DFT results

crystal & symmetry & case & functional & remark & result \\
\hline
Nb$_3$MoSe$_8$ & Pmm2 & under biaxial strain of -1.5% in the (010) plane & rev-vdW-DF2 & doubtful & elastic strain energy 5.365 meV/atom \\
MgScGaSnN4 & Pm & +2.4% biaxial strain in the (100) plane & DFT (PBE) & - & elastic strain energy 10.98 meV/atom; average in-plane stress (tensile positive) 5.155 GPa \\
ZrTi3O8 & P-4m2 & +2.4% biaxial strain in the (001) plane, other dimensions held & PET-MAD-S 1.6+D3(BJ) (machine-learned potential) & - & elastic strain energy 18.51 meV/atom; average in-plane stress (tensile positive) 9.704 GPa \\
ScBiAl$_2$O$_6$ & R3 & under biaxial strain of +1% in the (0001) plane & SevenNet-l3i5 (machine-learned potential) & - & elastic strain energy 2.650 meV/atom; average in-plane stress (tensile positive) 3.943 GPa \\
L11 PtPd & - & under biaxial strain of -1% in the (0001) plane & EAM (force field) & - & elastic strain energy 3.517 meV/atom; average in-plane stress (tensile positive) -3.878 GPa \\
ordered Si$_{0.75}$Sn$_{0.25}$ & P$\bar{4}$m2 & under biaxial strain of +0.8% in the (001) plane & DFT-LDA & - & elastic strain energy 1.213 meV/atom; average in-plane stress (tensile positive) 1.053 GPa \\
Ba$_3$Zr$_2$TiO$_9$ & P4/mmm & -0.5% axial strain in the [110] direction & rigid-ion Morse (force field) & - & elastic strain energy 0.272 meV/atom; σ$_{uniaxial}$ (tensile > 0) -1.232 GPa \\
HfNb$_2$WN$_4$ & Pmm2 & under biaxial strain of +1% in the (001) plane & PET-MAD-S 1.6 (machine-learned potential) & - & elastic strain energy 3.565 meV/atom; average in-plane stress (tensile positive) 5.258 GPa \\
CsAgO & I4/mmm & under biaxial strain of +2% in the (001) plane & PET-MAD-S 1.6 (machine-learned potential) & - & elastic strain energy 2.917 meV/atom; average in-plane stress (tensile positive) 0.819 GPa \\
Heusler Ni$_2$MnSn & Fm$\bar{3}$m & under biaxial strain of -2.25% in the (111) plane & MACE-MPA-0 (machine-learned potential) & - & elastic strain energy 13.88 meV/atom; average in-plane stress (tensile positive) -7.242 GPa \\
4H-carborundum & P6$_3$mc & (11$\bar{2}$0) plane strained biaxially by +2%, remaining dimensions unchanged & DFT (PBE) & - & elastic strain energy 13.96 meV/atom; average in-plane stress (tensile positive) 10.34 GPa \\
Au$_7$Cu$_3$ & C2 & under biaxial strain of -1.5% in the (100) plane & EAM (force field) & - & elastic strain energy 3.164 meV/atom; average in-plane stress (tensile positive) -2.301 GPa \\
niobium(IV) oxide & C2/m & under biaxial strain of +2.25% in the (001) plane & WC & - & elastic strain energy 17.18 meV/atom; average in-plane stress (tensile positive) 8.816 GPa \\
10H-ZnS & P63mc & -0.8% biaxial strain in the (10-10) plane & DFT (PBEsol) & - & elastic strain energy 1.357 meV/atom; average in-plane stress (tensile positive) -1.198 GPa \\
InS & C2/m & +3% biaxial strain in the (010) plane, other dimensions held & PBE+D3(BJ) & - & elastic strain energy 13.43 meV/atom; average in-plane stress (tensile positive) 3.006 GPa \\
tungsten(IV) sulfide & P6$_3$/mmc & under uniaxial strain of +3% in the [11$\bar{2}$0] direction, other dimensions fixed & DFT (r2SCAN) & doubtful: it includes the strain energy of another functional's geometry & elastic strain energy 0.636 meV/atom \\
ordered Si$_{0.5}$Ge$_{0.25}$Sn$_{0.25}$ & Cm & under uniaxial strain of +1% in the [100] direction, other dimensions fixed & MACE-MPA-0 (machine-learned potential) & - & elastic strain energy 0.764 meV/atom; σ$_{uniaxial}$ (tensile > 0) 1.002 GPa \\
SbBN2 & R3m & -2.4% biaxial strain in the (0001) plane & PET-OMAD-S (machine-learned potential) & - & elastic strain energy 21.38 meV/atom; average in-plane stress (tensile positive) -14.11 GPa \\
lead zirconate titanate 50/50 & Imm2 & [001]–[010] shear strain: +1.5% & SevenNet-l3i5+D3(BJ) (machine-learned potential) & - & elastic strain energy 0.295 meV/atom; tangential stress 0.552 GPa \\
ordered W$_{0.5}$Mo$_{0.5}$Se$_2$ & P$\bar{6}$m2 & under biaxial strain of +3% in the (0001) plane & DFT-LDA & - & elastic strain energy 24.20 meV/atom; average in-plane stress (tensile positive) 6.423 GPa \\
Ga$_3$Al$_2$PAs$_4$ & R3m & +2% axial strain in the [0001] direction & GFN1-xTB (tight binding) & - & elastic strain energy 2.769 meV/atom; σ$_{uniaxial}$ (tensile > 0) 1.939 GPa \\
ordered Si$_{0.5}$Ge$_{0.5}$ & Cm & under uniaxial strain of +3% in the [100] direction, other dimensions fixed & PET-OMat-S (machine-learned potential) & - & elastic strain energy 9.576 meV/atom; σ$_{uniaxial}$ (tensile > 0) 4.196 GPa \\
FePd$_2$Pt & Pmmm & -1.6% axial strain in the [010] direction & EAM (force field) & - & elastic strain energy 1.235 meV/atom; σ$_{uniaxial}$ (tensile > 0) -1.731 GPa \\
aluminum trihydride & Pnnm & (010) plane strained biaxially by -4.5%, remaining dimensions unchanged & DFT (PBEsol) & - & elastic strain energy 13.32 meV/atom; average in-plane stress (tensile positive) -5.281 GPa \\
CdHg$_3$STe$_3$ & Pmm2 & under uniaxial strain of +2.25% in the [100] direction, other dimensions fixed & PET-OMAD-S (machine-learned potential) & - & elastic strain energy 3.201 meV/atom; σ$_{uniaxial}$ (tensile > 0) 1.402 GPa \\
cobalt ferrite & Fd$\bar{3}$m & under biaxial strain of -2% in the (001) plane & rigid-ion Morse (force field) & - & elastic strain energy 5.843 meV/atom; average in-plane stress (tensile positive) -4.670 GPa \\
In$_3$Ga$_2$AlN$_6$ & P3m1 & [11$\bar{2}$0]–[1$\bar{1}$00] shear strain: +1.5% & DFT (PBEsol) & - & elastic strain energy 0.681 meV/atom; tangential stress 1.101 GPa \\
BaPCl & Cc & (001) plane strained biaxially by -3%, remaining dimensions unchanged & PET-OMAD-S (machine-learned potential) & - & elastic strain energy 12.23 meV/atom; average in-plane stress (tensile positive) -2.368 GPa \\
nitratine (nitrate of soda) & - & under biaxial strain of -3% in the (0001) plane & DFT (PBE) & - & elastic strain energy 5.398 meV/atom; average in-plane stress (tensile positive) -1.952 GPa \\
PtCoO2 & R-3m & -4.5% uniaxial strain along [11-20] & DFT (PBEsol) & doubtful & elastic strain energy 20.67 meV/atom \\
ZrSn4S8Se2 & P3m1 & +1.5% biaxial strain in the (0001) plane & PBE+D3(BJ) & - & elastic strain energy 4.380 meV/atom; average in-plane stress (tensile positive) 2.033 GPa \\
high quartz (silicon(IV) oxide) & - & (10$\bar{1}$0) plane strained biaxially by +1.5%, remaining dimensions unchanged & non-SCC DFTB (tight binding) & - & elastic strain energy 6.123 meV/atom; average in-plane stress (tensile positive) 4.897 GPa \\